Computed values

At the DFT (PBEsol) level, YW₂B₆ (P6/mmm) (remark: without LO-TO splitting) shows a top optical phonon of 917 cm⁻¹. According to DFT (r2SCAN), PtAu₄ (I4/m) has a lowest optical phonon at the zone centre (negative if imaginary) of 74.63 cm⁻¹. According to DFT (PBEsol), KInW₂O₈ (potassium indium tungstate) (P3̄m1) has a bulk modulus of 32 GPa. According to DFT (r2SCAN), Ni₂CuSn (I4̄m2) has a density of 9.593 g/cm³, a mean distance to the nearest neighbour of 2.633 Å, a lattice constant a of 3.723 Å, a lattice constant c of 7.482 Å and a mean distance from the Sn site to its 12 nearest neighbours of 2.637 Å. According to MACE-MPA-0 (machine-learned potential), Co₂Sn₂Si (P3̄m1) (remark: without LO-TO splitting) has a top optical phonon of 313 cm⁻¹. According to DFT (PBEsol), NaHgSbSe₄ (I4̄) (remark: doubtful) has a mean electronic relative permittivity of 6.605 and a long-wavelength refractive index (mean over directions) of 2.570. According to DFT (PBEsol), LaCo₂Sn₂B (P4/mmm) (same cell size and shape as LaCo₂Ga₂B) has a net moment of 0.2 μB per atom. According to hybrid DFT (HSE06), Mn₄CP (I422) (same cell size and shape as Mn₄BC) has a calculated band gap of 0.0 eV. At the DD-PBE0 level, RbMgSbCl₆ (P312) shows a calculated smallest direct gap of 5.752 eV. According to optB88-vdW, MgZn₃Zr₄Rh₄ (I4mm) (uniaxially strained by -1.6% along [001]) has a density of states within about 0.4 eV of the Fermi level of 0.618 states/eV per atom. According to OFR2, MgScCu2 (Fm-3m) (-1% biaxial strain in the (111) plane) has a density of states within about 0.2 eV of the Fermi level of 0.641 states/eV per atom, a mean Fermi velocity of 5.177 10⁵ m/s, an energy relative to the unstrained cell of 2.346 meV/atom and a mean in-plane stress, positive in tension of -1.961 GPa. At the DFT (PBEsol) level, CaRu₂As₂ (I4/mmm) shows a resistivity from phonons at 300 K (in the basal plane) of 25.54 μΩ cm, a resistivity from phonons at 300 K (along c) of 13.92 μΩ cm, an electron-phonon coupling constant λ of 0.249 and an electrons' mean free path at 300 K of 10.27 nm.